Simulation summary

crystal & space group & case & method & remark & energy of formation [eV] \\
\hline
Ca2CoPt3Si4 & P-4m2 & neutral antisite Co on the Pt sublattice (Co_{Pt}) (5-fold site), 30-atom cell, from the pure elements & SOGGA & doubtful: it includes the strain energy of another functional's geometry & 1.1 \\
SnSi13 & Imm2 & neutral Sn self-interstitial (Sn_{i}), 28-atom cell, Si-rich & SCAN & doubtful: it includes the strain energy of another functional's geometry & 3.2 \\